Calculated properties

## a shorted capacitor of polar (Pca21) Hf0.5Zr0.5O2 (001) between Ta(110) electrodes, 8 cation planes thick, ordered alloy, bcc Ta strained to fit the film, abrupt single-domain model, polarization counted from cubic fluorite, polarized from bottom to top, with one O moved from the film's outermost layer into the electrode at the top interface, one per 79 Å², neutral cell
r²SCAN+rVV10 results
remark: not checked against measurements
relaxed vacancy–Zr nearest-neighbor distance: 2.10 Å
relaxed vacancy–Ta nearest-neighbor distance: 2.16 Å
relaxed vacancy–O nearest-neighbor distance: 2.06 Å
relaxed vacancy–Hf nearest-neighbor distance: 2.13 Å
equilibrium distance from the moved O to the nearest Ta: 2.07 Å